Compound & Symmetry & Case & Theory & Remark & Result \\
\hline
trigonal AlAsSiS & P3m1, No. 156 & 2D sheet, 2 monolayers & HSEsol & - & theoretical direct gap Eg,dir 2.440 eV; hole effective mass (harmonic mean over directions) 0.178 m_0 \\
YMnCrSi2 & I-4m2 & neutral C interstitial, 25-atom cell & HSE06 & - & N(E) within ~0.4 eV of EF 0.276 states/eV per atom; spin polarisation near the Fermi level 11.01 %; total magnetic moment per cell 3.119 Bohr magnetons; max. atomic spin moment ms 3.897 Bohr magnetons \\
wolframite-type MgWO4 & P2/c & Mn substituting for Mg, 1 in 4 & optPBE-vdW & doubtful: differences from other cells or methods may come from unequal k-meshes, smearings or other settings & max. atomic spin moment ms 4.331 Bohr magnetons \\
tetragonal YMn2Ga4 & I4/mmm, No. 139 & (101) surface, t_film = 4.0 Å & PBEsol & - & vacuum work function 4.6 eV \\
hexagonal Hf2NiAsP & P6_3/mmc, No. 194 & (10-10) surface, t_film = 13.0 Å & r2SCAN+rVV10 & - & vacuum work function 4.0 eV \\
tetragonal ThAgAsO & P4/nmm, No. 129 & - & PBEsol & - & N(E) within ~0.4 eV of EF 0.037 states/eV per atom \\
BaPbAlBiO6 & F-43m & - & BLYP+D3(BJ) & - & highest phonon frequency at q = 0 for the cell used in the calculation 645.2 cm-1 \\
triclinic LaAu3As2 & P-1, No. 2 & (100) surface, t_film = 8.4 Å & MS1 & - & theoretical band gap 0.0 eV \\
rhombohedral La3Ag2Al7 & R-3m, No. 166 & - & AM05 & - & N(E) within ~0.4 eV of EF 0.422 states/eV per atom \\
tetragonal Fe5PtPd3Ni & P4mm, No. 99 & (110) surface, t_film = 5.6 Å & HSE06 & - & theoretical band gap 0.0 eV \\
rhombohedral LaIr2CoAl4 & R-3m, No. 166 & neutral vacant aluminum site (13-fold site), supercell size: 32 atoms & BEEF-vdW & - & N(E) within ~0.4 eV of EF 0.557 states/eV per atom \\
TiRu6Al5 & Cmmm & - & PET-MAD-S 1.6 (machine-learned potential) & - & bulk modulus B 198 GPa \\